Simulation summary

Q: What does DFT-r2SCAN give for the Ce-Pd-Al compound CePd2Al5 in Immm, #71?
A: The highest magnetic moment on any atom is 0.99 μ_B, the net magnetization is 0.00 T, the absolute spin polarisation at the Fermi level is 0.0 % and the magnetic energy difference ΔE = E_other − EFM (lowest-energy other order) is -4 meV per magnetic atom.

Q: What does DFT-r2SCAN give for TiCrP in Pnma?
A: The highest magnetic moment on any atom is 2.11 μ_B, the net magnetization is 0.00 T, the absolute spin polarisation at the Fermi level is 0.0 % and the magnetic energy difference ΔE = E_other − EFM (lowest-energy other order) is -117 meV per magnetic atom.